DFT results

Within HSE06 hybrid DFT, a (11-20) film of Cu₃Sr (around 10 Å in thickness) is found to have a work function of 3.17 eV. Within HSE06 hybrid DFT, a Cd-on-Cu substitution in rhombohedral beta-CuCNS (25% Cd-doped) (remark: doubtful) is found to have a net spin moment of the cell of 0.500 μB and a largest spin moment on one atom of 0.146 μB. As substituting for O (next to 6 Sr) in BaSr3O4 (Pm-3m) (1 in 16) was studied in r2SCAN meta-GGA (remark: doubtful: differences from other cells or methods may come from unequal k-meshes, smearings or other settings), where its largest spin moment on one atom equals 0.514 μB. The (010) surface of Ba2PdPH (P21/m) (8.8 Å film) was studied in mTASK, where its ionization potential equals 1.86 eV. Within rev-vdW-DF2, triclinic WNbS₄ (P1) is found to have a density of states within about 0.4 eV of the Fermi level of 0.468 states/eV per atom. Within mBEEF, Hg substituting for Sb in Sn2Sb2STe4 (P-3m1) (1 in 8) is found to have a calculated widest gap near the Fermi level of 0.455 eV and a calculated gap between filled and empty levels of 0.000 eV. An Al-on-Fe substitution (site 1 of 4) in rhombohedral Fe₈Ti₃Sc (R3m) (site fraction 1/24) was studied in r2SCAN meta-GGA (remark: doubtful), where its lattice constant a equals 4.879 Å, its lattice constant c equals 23.92 Å, its mean distance from the doped site to its 6 nearest neighbours equals 2.496 Å and its change in volume per atom equals 0.634 %. Within DFT-LDA, In substituting for Sn in Cu2HgSnSSe3 (Cm) (1 in 4) (remark: doubtful: it includes the strain energy of another functional's geometry) is found to have a substitution energy of -0.39 eV.